First-principles data

MgGePBi (R3m), +1.6% uniaxial strain along [1-100]; PBE+SOC (remark: doubtful); density of states N(E) averaged over approximately E$_{F}$ ± 0.2 eV: 0.388 states/eV per atom
TiNi$_{2}$Al (No. 225); DFT (LDA); density of states N(E) averaged over approximately E$_{F}$ ± 0.2 eV: 0.846 states/eV per atom; mean magnitude of the group velocity on the Fermi surface: 3.080 10⁵ m/s; Voigt–Reuss–Hill shear modulus: 73.75 GPa; polycrystalline Young's modulus (Hill): 196.4 GPa; single-crystal elastic constant C11: 250.5 GPa; single-crystal elastic constant C12: 166.4 GPa; vs measured: TiNi2Al (phase not stated): Young's modulus = 262.3 GPa (reaction phase in brazed joint, nanoindentation)
Ga$_{3}$P$_{2}$Sb (No. 156); DFT-PBE; ΔH$_{f}$: -0.26 eV per atom
Ge2SiN4 (Cc), at 4 GPa; HSE06@PBE; calculated direct band gap: 4.439 eV
Zr$_{2}$N$_{2}$O (No. 139), under 4.5 GPa; HSE06@PBE; calculated direct band gap: 3.355 eV
ordered Ge$_{0.625}$Si$_{0.375}$ (No. 8), uniaxial [010] strain of -2%; SevenNet-0 (machine-learned potential); strain energy per atom: 2.131 meV/atom; σ (uniaxial, tension positive): -1.511 GPa
Zr$_{6}$Fe$_{7}$Zn$_{16}$ (No. 225); DFT-PBE; net spin moment: 0.45 μB per atom
alumina (No. 58), under 4 GPa; GW (G₀W₀@PBEsol); calculated band gap: 6.22 eV; vs measured: Al2O3 (phase not stated) at ambient pressure: band gap = 8.8 eV (direct)
Au$_{5}$Ag$_{6}$Sn$_{3}$ (No. 156); SevenNet-0 (machine-learned potential) (remark: without LO-TO splitting); highest Γ-point phonon frequency: 149 cm^-1
InGa$_{3}$AlSb$_{5}$ (No. 44); DFT-PBE (remark: doubtful); Voigt–Reuss–Hill shear modulus: 23.71 GPa; polycrystalline Young's modulus (Hill): 60.21 GPa; Poisson's ratio (Hill): 0.270; Vickers hardness (empirical model): 3.581 GPa; polycrystalline longitudinal sound velocity: 3.845 km s⁻¹; transverse sound velocity v$_{t}$ of the polycrystalline aggregate: 2.160 km s⁻¹
ordered MoSe$_{0.5}$Te$_{1.5}$, 2D sheet, ΔL/L$_{0}$ = +1% along the in-plane direction orthogonal to a shortest lattice vector, other dimensions clamped; DFT-r2SCAN (remark: doubtful); IP: 4.94 eV
LaScAl2O6 (P-3m1); DFT-r2SCAN; atomic volume: 11.8 Å3/atom
HfMoN$_{2}$ (No. 164), uniaxial [1$\bar{1}$00] strain of +0.75%; SCAN (remark: doubtful); mean magnitude of the group velocity on the Fermi surface: 3.585 10⁵ m/s
zirconium silicate (No. 115); HSE06@PBE; calculated band gap: 3.94 eV; vs measured: ZrSiO4 (phase not stated): band gap = 6.5 eV
orthorhombic zinc monoarsenide, uniaxial [010] strain of -1.2%; PET-OMat-S (machine-learned potential); strain energy per atom: 0.815 meV/atom; σ (uniaxial, tension positive): -1.048 GPa
NaFe$_{2}$O$_{3}$ (No. 164); DFT-PBE (remark: not the ground state); net spin moment: 1.50 μB per atom
Ca$_{2}$LaTaO$_{6}$ (No. 25), under 2 GPa; MACE-MPA-0 (machine-learned potential); atomic volume: 16.8 Å3/atom
TiSi$_{2}$O$_{6}$ (No. 21); DFT-PBEsol (remark: doubtful); electron effective mass m*: 3.22 m_0
tin ditelluride (No. 227); DFT (LDA); density of states N(E) averaged over approximately E$_{F}$ ± 0.4 eV: 0.695 states/eV per atom
ordered Hg$_{0.5}$Zn$_{0.5}$Te (No. 156), lattice fixed to that of CdZnTe$_{2}$; DFT (LDA); lowest ω$_{opt}$(Γ) (< 0 if imaginary): 26.10 cm^-1
half-Heusler NiTiSb, lattice fixed to that of NiMnSb; DFT-PBEsol (remark: without LO-TO splitting); highest Γ-point phonon frequency: 242 cm^-1
InGaPAs (No. 160); DFT-PBEsol; atomic volume: 24.1 Å3/atom
BST50 (No. 8), under biaxial strain of -2% in the (001) plane; DFT-PBEsol; atomic volume: 12.1 Å3/atom
Zn$_{2}$Ni$_{3}$O$_{5}$ (No. 166), spin polarisation off; DFT-PBEsol; atomic volume: 9.0 Å3/atom